[a mean-field microkinetic model on RPBE//rev-vdW-DF2 (worse than guessing on published processes)] thermal NiCp2/HCHO ALD of Ni on Ni(111), doses: 10 Pa for 2 s then 100 Pa for 10 s, with 5 s purges (remark: this model missed its lab check; the model has no sink for the precursor's carbon, so any that stays limits growth; no growth of Ni; that may be false, as this functional puts deposition too far uphill): net Ni GPC at 200 °C = 0.00 atoms/nm², net Ni GPC at 300 °C = 0.00 atoms/nm², net Ni GPC at 400 °C = 0.00 atoms/nm²